First-principles data

With PBEsol, we obtain for the point defect Ga_Al in SrScPd₂Al (#119) (1 in 5) a substitutional energy of -0.04 eV.
Calculations on GdFe₂ (#227) with OFR2 yield a density of states N(E) averaged over approximately E_F ± 0.4 eV of 1.037 states/eV per atom, a spin polarisation in the vicinity of the Fermi level of -33.19 % and a largest local magnetic moment (spin contribution) of 6.468 Bohr magnetons.
With WC, we obtain for the (110) surface of Y₃Pd₂Al (#123) (9.8 Å film) (remark: doubtful: it includes the strain energy of another functional's geometry) a specific surface energy of 1.26 J/m2.
With r2SCAN, we obtain for the (010) surface of Nb₂NiAs (#11) (5.4 Å film) a workfunction of 3.92 eV.
With PBEsol, we obtain for a slab model of the (112̄0) surface of NiAuSnSb (about 10 Å thick (on the ordered crystal's own axes), with Pb for the outermost Sn) a density of states N(E) averaged over approximately E_F ± 0.2 eV of 0.532 states/eV per atom.
Calculations on SrZrPI (R3m) with PBEsol yield a density of states N(E) averaged over approximately E_F ± 0.2 eV of 0.447 states/eV per atom and a mean Fermi velocity ⟨v_F⟩ of 1.936 10⁵ m/s.
Calculations on the (010) surface of ScSbTe₃ (#62) (4.2 Å film) with HSE06 yield a calculated lowest direct bandgap of 1.646 eV.
With TASK, we obtain for Ba₄TiSn₃S₁₂ (#107) a calculated bandgap of 0.00 eV.
Calculations on BaNi₃ (#194) with PET-OMat-S (machine-learned potential) (remark: without LO-TO splitting) yield a highest-frequency Γ mode without LO–TO splitting of 255 cm-1.
Calculations on the (010) surface of TiSn₂ (#70) (4.8 Å film) with HSEsol yield a calculated bandgap of 0.00 eV.
With r2SCAN+rVV10, we obtain for the (001) surface of MnSe₂O₅ (#15) (10.2 Å film) (remark: doubtful: it includes the strain energy of another functional's geometry) a specific surface energy of 0.37 J/m2.
Calculations on the neutral point defect Nᵢ in HfPt₇ (#12) (32-atom cell) with HSE03 yield a density of states N(E) averaged over approximately E_F ± 0.4 eV of 0.685 states/eV per atom.
With HSE06, we obtain for the (010) surface of LaY₂ScO₆ (#8) (7.4 Å film) an average nearest-neighbor distance ⟨d_NN⟩ of 2.113 angstrom, a vertical distance between the film's topmost and bottommost nuclei of 6.195 angstrom and a closest atom–atom distance of 1.963 angstrom.
Calculations on the neutral point defect v_Mg in Sr₂MgS₃ (#164) (24-atom cell) with HSE06 yield a calculated largest E_g near the Fermi energy of 2.986 eV, a calculated E_gap (HOMO-LUMO) of 0.000 eV, a total spin moment per cell of 2 Bohr magnetons and a largest local magnetic moment (spin contribution) of 0.268 Bohr magnetons.
With PBEsol, we obtain for a sheet of SnSb3Te6 (remark: doubtful) a density of states N(E) averaged over approximately E_F ± 0.4 eV of 0.361 states/eV per atom.
Calculations on a neutral Ge interstitial in VGeO4 (I-4) (30-atom cell) with r2SCAN+D3(BJ) yield a total spin moment per cell of 7 Bohr magnetons and a largest local magnetic moment (spin contribution) of 1.503 Bohr magnetons.